Computed values

Q: What does r²SCAN+U give for MgPuF5 (magnesium plutonium fluoride) (space group C2/c, No. 15)?
A: The E_above_hull is 95 meV/atom and the density ρ is 5.62 g/cm³.

Q: What does r2SCAN give for CuAmOTe (space group P4/nmm)?
A: The ε2^inter(3 eV) is 5.9 and the ε2^inter(5 eV) is 5.9.

Q: What does r2SCAN give for the V-Cr-Ga compound V2CrGa (space group P4_2/mmc, No. 131)?
A: The formation energy is -0.2 eV/atom.

Q: What does r2SCAN give for Cs4BaP6O18 (space group P31c, No. 159)?
A: The minimum phosphorus–oxygen bond distance d_min is 1.48 angstrom, the minimum barium–oxygen bond distance d_min is 2.79 angstrom and the minimum cesium–oxygen bond distance d_min is 3.03 angstrom.

Q: What does r2SCAN give for C15 ZrCo2 (space group Fd-3m, No. 227)?
A: The 400–700 nm absorption cross section per volume of a sphere in water in the small-particle limit is 10 μm²/μm³ and the 700–1350 nm absorption cross section per volume of a sphere in water in the small-particle limit is 3.4 μm²/μm³.

Task: estimate the r2SCAN result for the In-Ga-Sn compound InGaSn2 (space group P4/mmm, No. 123).
Answer: atomic volume 25 Å³/atom

Task: estimate the r2SCAN result for LaY3B24 (lanthanum yttrium boride) (space group Pmmm, No. 47).
Answer: nearest-neighbour B–B distance 1.63 angstrom, minimum yttrium–boron bond distance d_min 2.98 angstrom and minimum lanthanum–boron bond distance d_min 3.02 angstrom

Q: What does r2SCAN give for FeCo3Sb12 (space group R-3)?
A: The abs(m_spin) on Fe (SOC) is 1.45 Bohr magnetons.